First-principles data

PBEsol gives the Nb_Zr defect (6-fold site) in Sc2Zr3C4 [#12] (1 in 9) a mean density of states in a window of roughly ±0.4 eV centred on E_F of 0.374 states/eV per atom. r2SCAN gives La4CSe3 [P2/c] a mean density of states in a window of roughly ±0.4 eV centred on E_F of 0.384 states/eV per atom. BEEF-vdW predicts that Ga substituting for Nb (next to 3 S and 3 Se) in Nb2Sn2S7Se [P3m1] (1 in 6) has a mean density of states in a window of roughly ±0.4 eV centred on E_F of 0.281 states/eV per atom. r2SCAN predicts that the V_Ru^{0} defect (next to 3 Hf and 5 Sc) in Sc2HfRu3 [#164] (36-atom cell) has a mean density of states in a window of roughly ±0.4 eV centred on E_F of 0.583 states/eV per atom. r²SCAN+rVV10 predicts that Ir substituting for Al in C11b Cr2Al [I4/mmm] (1 in 9) has a mean density of states in a window of roughly ±0.4 eV centred on E_F of 0.788 states/eV per atom. PBEsol predicts that the H_i^{0} defect in CsGaP [#71] (30-atom cell) has a mean density of states in a window of roughly ±0.4 eV centred on E_F of 0.190 states/eV per atom. r2SCAN gives a neutral Ag vacancy (9-fold site) in Sc3Ag4Ge2 [P31m] (27-atom cell) a mean density of states in a window of roughly ±0.4 eV centred on E_F of 0.496 states/eV per atom. mBEEF predicts that the Bi_Sc^{0} defect in Sc2WBiO8 [#65] (24-atom cell) has a mean density of states in a window of roughly ±0.4 eV centred on E_F of 0.051 states/eV per atom. HSE06 gives the Ta_Ti defect (next to 2 Au, 6 Ga and 4 Ti) in Ti6AuGa5 [#71] (1 in 18) a mean density of states in a window of roughly ±0.4 eV centred on E_F of 0.546 states/eV per atom. PBEsol gives TlCoF6 [#148] a mean density of states in a window of roughly ±0.4 eV centred on E_F of 0.487 states/eV per atom, a spin polarisation near the Fermi level of -91.17 % and a largest local magnetic moment (spin contribution) of 3.054 Bohr magnetons. HISS gives the Pb_W defect in WAl12 [#204] (1 in 4) a mean density of states in a window of roughly ±0.4 eV centred on E_F of 0.236 states/eV per atom. vdW-DF2 predicts that NbPdSi [#62] has a mean density of states in a window of roughly ±0.4 eV centred on E_F of 0.570 states/eV per atom. r2SCAN predicts that a neutral Au vacancy in LaIrAuAl5 [Imm2] (32-atom cell) has a mean density of states in a window of roughly ±0.4 eV centred on E_F of 0.343 states/eV per atom. AM05 predicts that the O_C defect (next to 2 Hf and 4 Zr) in HfZr6C2N5 [#44] (1 in 4) has a mean density of states in a window of roughly ±0.4 eV centred on E_F of 0.287 states/eV per atom. r2SCAN predicts that the V_Ag^{0} defect in Mg2AgGeTe4 [#121] (32-atom cell) has a mean density of states in a window of roughly ±0.4 eV centred on E_F of 0.260 states/eV per atom. HISS predicts that RuIr2Si2 [#164] has a mean density of states in a window of roughly ±0.4 eV centred on E_F of 0.292 states/eV per atom. rVV10 gives the V_Pt^{0} defect (site 3 of 4) in Pt4S2Se5Te [#156] (36-atom cell) a mean density of states in a window of roughly ±0.4 eV centred on E_F of 0.397 states/eV per atom. HSE06 gives the Ca_Pt defect in Pt3In2 [#194] (1 in 24) a mean density of states in a window of roughly ±0.4 eV centred on E_F of 0.206 states/eV per atom. PBEsol gives the Ge_Si defect in Zr5Si3 [#162] (1 in 18) a mean density of states in a window of roughly ±0.4 eV centred on E_F of 0.516 states/eV per atom. SCAN+rVV10 gives As substituting for Se (site 2 of 3) in ZrMoSe3Te [P3m1] (1 in 12) a mean density of states in a window of roughly ±0.4 eV centred on E_F of 0.475 states/eV per atom. r2SCAN gives the P_N defect (site 3 of 5) in InGa5N5Sb [#156] (1 in 15) a mean density of states in a window of roughly ±0.4 eV centred on E_F of 0.117 states/eV per atom. rMS-RPBEl gives the Ga_Co defect (6-fold site) in Zr4Co7Ge6 [#229] (1 in 14) a mean density of states in a window of roughly ±0.4 eV centred on E_F of 0.657 states/eV per atom. SG4 predicts that TaRu5Al4 [#123] has a mean density of states in a window of roughly ±0.4 eV centred on E_F of 0.560 states/eV per atom. BLYP predicts that Sc10C2NCl15 [#1] has a mean density of states in a window of roughly ±0.4 eV centred on E_F of 0.394 states/eV per atom. r2SCAN gives a neutral Mn-on-Ge antisite in Mn2CuGe [P4/mmm] (32-atom cell) a mean density of states in a window of roughly ±0.4 eV centred on E_F of 0.684 states/eV per atom, a spin polarisation near the Fermi level of -37.63 %, a net spin magnetic moment per cell of 57.71 Bohr magnetons and a largest local magnetic moment (spin contribution) of 3.730 Bohr magnetons. PBEsol gives Ta5Si3N [#193] a mean density of states in a window of roughly ±0.4 eV centred on E_F of 0.364 states/eV per atom. HSE06 gives the H_i^{0} defect in CaCu7O12 [#204] (40-atom cell) a mean density of states in a window of roughly ±0.4 eV centred on E_F of 0.223 states/eV per atom. r2SCAN gives the B_i^{0} defect in VB3 [#166] (32-atom cell) a mean density of states in a window of roughly ±0.4 eV centred on E_F of 0.214 states/eV per atom. LDA predicts that the V_Ti^{0} defect (11-fold site) in Ti2Si [#157] (27-atom cell) has a mean density of states in a window of roughly ±0.4 eV centred on E_F of 0.912 states/eV per atom. MS-PBEl predicts that a neutral La vacancy in Ca2LaN2 [R-3m] (35-atom cell) (remark: doubtful: the average over energy may be far from the value at the Fermi level itself, and can even change the other way) has a mean density of states in a window of roughly ±0.4 eV centred on E_F of 0.238 states/eV per atom. HSE06 predicts that the Sb_As defect in Hf4C2AsS [#187] (1 in 4) has a mean density of states in a window of roughly ±0.4 eV centred on E_F of 0.255 states/eV per atom. HSE06 predicts that Zn6InGa8 [#148] (remark: doubtful) has a mean density of states in a window of roughly ±0.4 eV centred on E_F of 0.315 states/eV per atom.